compound  space group  system  theory  remark  result
gas-phase dissociative ionization e⁻ + SeCl(NMe2) → SeCl⁺ + NMe2 + 2 e⁻  -  -  r2SCAN-D4//ωB97X-D3(BJ)  not checked against measurements  thermochemical threshold energy at 0 K 11.42 eV
monoclinic HfO2  P21/c  Cd on Hf's site, charge -2  r2SCAN meta-GGA  such values missed their lab check  initial-state O 1s binding-energy shift from the perfect crystal (one atom 2.2 Å from the defect's centre, the 3rd highest in value of 3 sorts there) -0.89 eV; initial-state O 1s binding-energy shift from the perfect crystal (one atom 2.2 Å from the defect's centre, the 2nd highest in value of 3 sorts there) -0.81 eV; initial-state O 1s binding-energy shift from the perfect crystal (one atom 2.2 Å from the defect's centre, the highest in value of 3 sorts there) -0.69 eV; initial-state O 1s binding-energy shift from the perfect crystal (one atom 2.3 Å from the defect's centre) -0.85 eV; initial-state O 1s binding-energy shift from the perfect crystal (mean over 2 atoms 2.4 Å from the defect's centre, the lower in value of 2 sorts there) -0.83 eV; initial-state O 1s binding-energy shift from the perfect crystal (one atom 2.4 Å from the defect's centre, the higher in value of 2 sorts there) -0.63 eV
a-GaZnO (Ga:Zn = 1:1)  -  O atom (bonded to 1 Ga and 2 Zn at 1.79 to 1.95 Å), defect-free quenched configuration #2  r2SCAN meta-GGA  such values missed their lab check; a learned potential made the glass; the sign means little, as η is near 1  quadrupole coupling C_Q of ¹⁷O -4.73 MHz; field-gradient asymmetry η 0.90
Si  -  Fe interstitial (Feᵢ), defect conc. 1E20/cm³, zero charge, 2 unpaired e⁻, temp. 300 K, relaxation-time approx.  HSE06 (partly with r2SCAN force constants) + T-matrix and Boltzmann transport  the same calculation in r2SCAN missed its lab check; leaves out scattering by the defect's spin or reorientation; from a small supercell, whose images affect the defect strongly  phonon frequency (below which 50% of the heat is carried) 1.7 THz; phonon mean free path (below which 50% of the heat is carried) 1600 nm
TiO₂ (anatase) with mixed substitutional and interstitial Ga doping (3 in place of Ti and 1 interstitial per 16 f.u.)  -  most favorable arrangement found, P1 symmetry, no external stress, a ≤ b in the ideal anatase frame  r2SCAN+rVV10  not checked against measurements  lattice constant a 3.807 Å; lattice constant b 3.823 Å; lattice constant c 9.452 Å; volume per formula unit 34.38 Å³; largest deviation of a cell angle from 90° 0.1 degrees
BaMg₂Si₂  I4/mmm  structure optimized with r2SCAN  LAK + Boltzmann transport with a constant mean free path  the same calculation in r2SCAN missed its lab check  apparent carrier density from the size of the mean Hall coefficient at 295 K 0.201 ×10²² cm⁻³; Hall mobility at 295 K per nm of mean free path 3.68 cm²/(V s)
amorphous InGaZnO₄ surface with OH at an areal density of 6.9 nm⁻²  -  Hf atom (bonded to 3 N and 5 C, and to O of the surface) of intact adsorbed HfCp(NMe2)3, coverage 0.86 × 10¹⁴ cm⁻²  HSE06 ΔSCF on r2SCAN+rVV10 geometries  its lab check passed, but had no case like this; one small patch, and a learned potential made the glass; the surface is metastable, as it has a lower form; its calibration, in a metal, may not carry over; less sure for a transition metal in a compound  core-level Hf 4f7/2 binding energy (from the vacuum level of the adsorbate-free surface, calibrated to one measured line) 20.84 eV
the reaction cyclo[CH2CH2CH2CHCH]* → cyclo[CH2CH2CHCHCH]* + H* on Ru(0001)  -  -  optB88-vdW//rev-vdW-DF2  the same calculation in rev-vdW-DF2 missed its lab check  activation barrier from the adsorbed reactant 0.29 eV; energy of the transition state relative to the gas-phase reactant -1.11 eV